Computed values

TiNbRu3Ga in Amm2 by rev-vdW-DF2 -> density of states within about 0.2 eV of the Fermi energy 0.207 states/eV per atom
antiperovskite Sc₃InN by r²SCAN+D3(BJ) -> density of states within about 0.2 eV of the Fermi energy 0.465 states/eV per atom
Co₃GeAl₂ in P4/mmm by SCAN -> density of states within about 0.2 eV of the Fermi energy 0.343 states/eV per atom, spin polarization ratio near the Fermi energy 47.41 %, maximum spin magnetic moment on a single atom 0.712 Bohr magnetons
BaLaAg₂Zn₂ in P-3m1 by r²SCAN+SOC -> density of states within about 0.2 eV of the Fermi energy 0.700 states/eV per atom
GeSSe in P21/m by LDA (VWN) -> density of states within about 0.2 eV of the Fermi energy 0.134 states/eV per atom
TaPt8 in I4/mmm, +0.8% uniaxial strain along [100] by r2SCAN -> density of states within about 0.2 eV of the Fermi energy 0.825 states/eV per atom, strain-induced change in total energy 0.622 meV atom⁻¹, axial stress under uniaxial loading (tensile positive) 1.689 GPa
hafnium ditelluride in R-3m by r²SCAN+D3(BJ) -> density of states within about 0.2 eV of the Fermi energy 0.160 states/eV per atom, Fermi-surface average of v_F 4.017 10⁵ m/s
Ta₃NbW₂Ag₂ in Pmm2, lattice fixed to that of Ta₃NbW₂Ru₂ by HSE06 -> density of states within about 0.2 eV of the Fermi energy 0.684 states/eV per atom
CaRuIrSi2 in I-4m2 by PBEsol -> density of states within about 0.2 eV of the Fermi energy 0.493 states/eV per atom, Voigt–Reuss–Hill shear modulus 81.67 GPa, isotropic Young's modulus in the Voigt–Reuss–Hill (VRH) scheme 205.6 GPa, c11 266.7 GPa, c12 108.3 GPa, c13 86.68 GPa
Ga₂Al₂PN₃ in R3m by r2SCAN -> density of states within about 0.2 eV of the Fermi energy 0.074 states/eV per atom
TiRh2In in P4/mmm by LDA -> density of states within about 0.2 eV of the Fermi energy 0.705 states/eV per atom, Fermi-surface average of v_F 2.931 10⁵ m/s
FePt2 in Immm by LDA -> density of states within about 0.2 eV of the Fermi energy 0.979 states/eV per atom, Fermi-surface average of v_F 3.609 10⁵ m/s, spin polarization ratio near the Fermi energy 2.72 %, maximum spin magnetic moment on a single atom 2.886 Bohr magnetons
Ba₂Cd₂Au₄LiZn in C222 by r²SCAN+SOC (remark: doubtful) -> density of states within about 0.2 eV of the Fermi energy 0.421 states/eV per atom
Sn₂SSeTe₂ in P3m1 by vdW-DF-cx -> density of states within about 0.2 eV of the Fermi energy 0.354 states/eV per atom
Ni3Ga2Al in P-3m1 by SCAN -> density of states within about 0.2 eV of the Fermi energy 0.415 states/eV per atom
MoN in P63/mmc, +1.5% uniaxial strain along [0001], other dimensions held by AM05 -> density of states within about 0.2 eV of the Fermi energy 0.383 states/eV per atom, strain-induced change in total energy 5.384 meV atom⁻¹, axial stress under uniaxial loading (tensile positive) 12.03 GPa
Mn3Pb in Cmcm by r2SCAN -> density of states within about 0.2 eV of the Fermi energy 0.700 states/eV per atom, spin polarization ratio near the Fermi energy -57.13 %, maximum spin magnetic moment on a single atom 4.014 Bohr magnetons
Zr2CrN in R-3m by LDA -> density of states within about 0.2 eV of the Fermi energy 1.151 states/eV per atom, Fermi-surface average of v_F 2.268 10⁵ m/s, spin polarization ratio near the Fermi energy -14.29 %, maximum spin magnetic moment on a single atom 2.577 Bohr magnetons
manganese aluminum in P4/mmm by mBEEF -> density of states within about 0.2 eV of the Fermi energy 0.515 states/eV per atom, Fermi-surface average of v_F 5.195 10⁵ m/s, spin polarization ratio near the Fermi energy -46.52 %, maximum spin magnetic moment on a single atom 3.389 Bohr magnetons [lab value: MnAl (τ, P4/mmm): ordered moment = 1.94 μB (for Mn)]
LiMgPtBi in F-43m by rev-vdW-DF2 -> density of states within about 0.2 eV of the Fermi energy 0.231 states/eV per atom, Fermi-surface average of v_F 6.346 10⁵ m/s
ZnTl₂ in I4/mcm, lattice fixed to that of ZnIn₂ by WC -> density of states within about 0.2 eV of the Fermi energy 0.371 states/eV per atom
Mg₂AgAu₄ in I4/mmm by PBEsol -> density of states within about 0.2 eV of the Fermi energy 0.317 states/eV per atom, Voigt–Reuss–Hill shear modulus 33.93 GPa, isotropic Young's modulus in the Voigt–Reuss–Hill (VRH) scheme 92.24 GPa, c11 164.6 GPa, c12 87.63 GPa, c13 88.35 GPa
Mn₂FeZn in P4/mmm by TASK -> density of states within about 0.2 eV of the Fermi energy 0.615 states/eV per atom, Fermi-surface average of v_F 3.882 10⁵ m/s, spin polarization ratio near the Fermi energy -50.72 %, maximum spin magnetic moment on a single atom 3.415 Bohr magnetons
Mn2FeGa in F-43m, -3% biaxial strain in the (001) plane by HSE12 -> density of states within about 0.2 eV of the Fermi energy 0.297 states/eV per atom, spin polarization ratio near the Fermi energy -35.39 %, maximum spin magnetic moment on a single atom 4.424 Bohr magnetons
ScAuGe in P6₃mc, -1% uniaxial strain parallel to [11-20] by r2SCAN -> density of states within about 0.2 eV of the Fermi energy 0.323 states/eV per atom, strain-induced change in total energy 0.730 meV atom⁻¹, axial stress under uniaxial loading (tensile positive) -1.238 GPa
CoRh₂Pd in I-4m2 by PBEsol -> density of states within about 0.2 eV of the Fermi energy 1.599 states/eV per atom, Fermi-surface average of v_F 2.623 10⁵ m/s, spin polarization ratio near the Fermi energy -12.97 %, Voigt–Reuss–Hill shear modulus 116.2 GPa, isotropic Young's modulus in the Voigt–Reuss–Hill (VRH) scheme 300.3 GPa, c11 341.1 GPa
YNb₂Ge₂ in I4/mmm, lattice fixed to that of YV₂Ge₂ by rSCAN -> density of states within about 0.2 eV of the Fermi energy 0.276 states/eV per atom
Ta₂WTiC₄ in Cmmm by LAK -> density of states within about 0.2 eV of the Fermi energy 0.291 states/eV per atom
V₂IrC in R-3m by HISS -> density of states within about 0.2 eV of the Fermi energy 0.490 states/eV per atom, Fermi-surface average of v_F 4.390 10⁵ m/s
Ti₂Bi in I4/mmm, ε_biax = +2% in the (100) plane by PBEsol -> density of states within about 0.2 eV of the Fermi energy 1.235 states/eV per atom, strain-induced change in total energy 4.516 meV atom⁻¹, average in-plane stress (σ_xx + σ_yy)/2 (tensile > 0) 1.707 GPa
Ti₄AuCu in P4/mmm by PBEsol -> density of states within about 0.2 eV of the Fermi energy 0.586 states/eV per atom, Voigt–Reuss–Hill shear modulus 53.85 GPa, isotropic Young's modulus in the Voigt–Reuss–Hill (VRH) scheme 143.5 GPa, c11 212.8 GPa, c12 78.01 GPa, c13 131.5 GPa
TiTa₂NbC₂ in Pm by r2SCAN -> density of states within about 0.2 eV of the Fermi energy 0.587 states/eV per atom, Drude plasma energy ħω_p averaged over directions 3.549 eV, directionally averaged resistivity–mean free path product 13.80 10⁻¹⁶ Ω m²